transition-state theory with Eckart tunneling on ωB97M-V//ωB97X-D3(BJ) run on the gas-phase oxidative addition Rh(Me-amd)(CO)2 + SiH4 → RhH(Me-amd)(SiH3)(CO)2, Me-amd: N,N'-dimethylacetamidinate (remark: this method missed its lab check on rates; may be far slower at low pressure) finished: log10 rate constant (cm3 molecule-1 s-1, 100 °C, high-P limit) = -20.2, log10 rate constant (cm3 molecule-1 s-1, 200 °C, high-P limit) = -18.8, log10 rate constant (cm3 molecule-1 s-1, 300 °C, high-P limit) = -17.9, log10 rate constant (cm3 molecule-1 s-1, 400 °C, high-P limit) = -17.2
transition-state theory with Eckart tunneling on CCSD(T)//ωB97X-D3(BJ) run on gas-phase reaction between RhCl(PF3)2 and SiH2 yielding the insertion product Rh(SiH2Cl)(PF3)2 (remark: the same calculation in ωB97M-V missed its lab check on rates; in ωB97M-V at 300 °C it's limited by collisions, so only an upper bound; overstated, as the saddle lies below the reactants; may be far slower at low pressure; its basis overbinds saddles with such heavy atoms, so the barrier is probably too low) finished: log10 rate constant (cm3 molecule-1 s-1, 100 °C, high-P limit) = -9.4, log10 rate constant (cm3 molecule-1 s-1, 200 °C, high-P limit) = -9.3, log10 rate constant (cm3 molecule-1 s-1, 300 °C, high-P limit) = -9.3, log10 rate constant (cm3 molecule-1 s-1, 400 °C, high-P limit) = -9.2
transition-state theory with Eckart tunneling on r²SCAN-D4//ωB97X-D3(BJ) run on the gas-phase reaction Hf(CH3O)3Cp + cyclo[CH2SiH2CH2SiH2] → Hf(CH2SiH2CH2SiH2OCH3)(CH3O)2Cp, second reactant: a molecular model of a carbosilane ring of two Si; surface modeled: a low-k organosilicate (remark: not checked against measurements) finished: log10 rate constant (cm3 molecule-1 s-1, 100 °C, high-P limit) = -24.4, log10 rate constant (cm3 molecule-1 s-1, 200 °C, high-P limit) = -22.9, log10 rate constant (cm3 molecule-1 s-1, 300 °C, high-P limit) = -21.8, log10 rate constant (cm3 molecule-1 s-1, 400 °C, high-P limit) = -21.0
transition-state theory with Eckart tunneling on PBE0-D3(BJ)//ωB97X-D3(BJ) run on gas-phase reaction HfCp2Cl2 + SiF(OH)(OSiH3)2 → Hf(OSiF(OSiH3)2)Cp2Cl + HCl, second reactant: a molecular model of a silanol beside a fluoride; surface modeled: silica (remark: not checked against measurements; overstated, as the saddle lies below the reactants) finished: log10 rate constant (cm3 molecule-1 s-1, 100 °C, high-P limit) = -18.1, log10 rate constant (cm3 molecule-1 s-1, 200 °C, high-P limit) = -18.1, log10 rate constant (cm3 molecule-1 s-1, 300 °C, high-P limit) = -18.1, log10 rate constant (cm3 molecule-1 s-1, 400 °C, high-P limit) = -18.0
transition-state theory with Eckart tunneling on ωB97M-V//ωB97X-D3(BJ) run on homogeneous gas-phase protolytic reaction between MoO2Cl2 and HI producing MoO2ClI and HCl (remark: this method missed its lab check on rates) finished: log10 rate constant (cm3 molecule-1 s-1, 100 °C, high-P limit) = -22.7, log10 rate constant (cm3 molecule-1 s-1, 200 °C, high-P limit) = -20.7, log10 rate constant (cm3 molecule-1 s-1, 300 °C, high-P limit) = -19.4, log10 rate constant (cm3 molecule-1 s-1, 400 °C, high-P limit) = -18.4
transition-state theory with Eckart tunneling on PBE0-D3(BJ)//ωB97X-D3(BJ) run on the gas-phase reaction HN(CH3)2 + cyclo[OSiH2OSiH2] → CH3N(CH3)SiH2OSiH2OH, second reactant: a molecular model of a siloxane ring of two Si; surface modeled: silica (remark: not checked against measurements; overstated, as the saddle lies below the reactants) finished: log10 rate constant (cm3 molecule-1 s-1, 100 °C, high-P limit) = -14.8, log10 rate constant (cm3 molecule-1 s-1, 200 °C, high-P limit) = -14.7, log10 rate constant (cm3 molecule-1 s-1, 300 °C, high-P limit) = -14.6, log10 rate constant (cm3 molecule-1 s-1, 400 °C, high-P limit) = -14.5
transition-state theory with Eckart tunneling on PW6B95-D3(BJ)//ωB97X-D3(BJ) run on gas-phase protolysis Cu(Me-amd) + N2H4 → Cu(NH2NH) + HMe-amd, HMe-amd: N,N'-dimethylacetamidine, Me-amd: N,N'-dimethylacetamidinate (remark: the same calculation in ωB97M-V missed its lab check on rates; in ωB97M-V at 300 °C it's limited by the products' separation, so only an upper bound; overstated, as the saddle lies below the reactants; the pair may be trapped as a complex) finished: log10 rate constant (cm3 molecule-1 s-1, 100 °C, high-P limit) = -17.6, log10 rate constant (cm3 molecule-1 s-1, 200 °C, high-P limit) = -15.6, log10 rate constant (cm3 molecule-1 s-1, 300 °C, high-P limit) = -14.2, log10 rate constant (cm3 molecule-1 s-1, 400 °C, high-P limit) = -13.3
transition-state theory with Eckart tunneling on ωB97M-V//ωB97X-D3(BJ) run on the gas-phase silylation NbCl5 + SiH2Cl2 → Nb(SiHCl2)Cl4 + HCl (remark: not checked against measurements) finished: log10 rate constant (cm3 molecule-1 s-1, 100 °C, high-P limit) = -33.1, log10 rate constant (cm3 molecule-1 s-1, 200 °C, high-P limit) = -29.2, log10 rate constant (cm3 molecule-1 s-1, 300 °C, high-P limit) = -26.6, log10 rate constant (cm3 molecule-1 s-1, 400 °C, high-P limit) = -24.8
transition-state theory with Eckart tunneling on PW6B95-D3(BJ)//ωB97X-D3(BJ) run on gas-phase reaction HfCpCl3 + cyclo[OSiH2OSiH2OSiH2] → Hf(OSiH2OSiH2OSiH2Cl)CpCl2, second reactant: a molecular model of a siloxane ring of three Si; surface modeled: silica (remark: not checked against measurements) finished: log10 rate constant (cm3 molecule-1 s-1, 100 °C, high-P limit) = -23.2, log10 rate constant (cm3 molecule-1 s-1, 200 °C, high-P limit) = -21.8, log10 rate constant (cm3 molecule-1 s-1, 300 °C, high-P limit) = -20.8, log10 rate constant (cm3 molecule-1 s-1, 400 °C, high-P limit) = -20.0
transition-state theory with Eckart tunneling on PW6B95-D3(BJ)//ωB97X-D3(BJ) run on gas-phase ligand exchange Rh(acac)(cod) + Al(CH3)3 → Rh(CH3)(cod) + Al(acac)(CH3)2, acac: acetylacetonate, cod: 1,5-cyclooctadiene (remark: not checked against measurements; in ωB97M-V at 300 °C it's limited by collisions, so only an upper bound; one step's saddle wasn't found in DFT; overstated, as the saddle lies below the reactants) finished: log10 rate constant (cm3 molecule-1 s-1, 100 °C, high-P limit) = -9.5, log10 rate constant (cm3 molecule-1 s-1, 200 °C, high-P limit) = -9.5, log10 rate constant (cm3 molecule-1 s-1, 300 °C, high-P limit) = -9.5, log10 rate constant (cm3 molecule-1 s-1, 400 °C, high-P limit) = -9.9
transition-state theory with Eckart tunneling on ωB97M-V//ωB97X-D3(BJ) run on the gas-phase ligand exchange NbCl5 + AlH(CH3)2 → NbHCl4 + Al(CH3)2Cl (remark: not checked against measurements; in ωB97M-V at 300 °C it's limited by collisions, so only an upper bound; overstated, as the saddle lies below the reactants) finished: log10 rate constant (cm3 molecule-1 s-1, 100 °C, high-P limit) = -9.5, log10 rate constant (cm3 molecule-1 s-1, 200 °C, high-P limit) = -9.4, log10 rate constant (cm3 molecule-1 s-1, 300 °C, high-P limit) = -9.4, log10 rate constant (cm3 molecule-1 s-1, 400 °C, high-P limit) = -9.4
transition-state theory with Eckart tunneling on PBE0-D3(BJ)//ωB97X-D3(BJ) run on the gas-phase reaction Al(CH3CH(CH3)O)(CH3)2 + Si(OH)(NH2)3 → Al(CH3CH(CH3)O)(OSi(NH2)3)(CH3) + CH4, second reactant: a molecular model of a silanol on nitride; surface modeled: silicon nitride (remark: not checked against measurements; overstated, as the saddle lies below the reactants) finished: log10 rate constant (cm3 molecule-1 s-1, 100 °C, high-P limit) = -11.9, log10 rate constant (cm3 molecule-1 s-1, 200 °C, high-P limit) = -13.1, log10 rate constant (cm3 molecule-1 s-1, 300 °C, high-P limit) = -13.8, log10 rate constant (cm3 molecule-1 s-1, 400 °C, high-P limit) = -14.2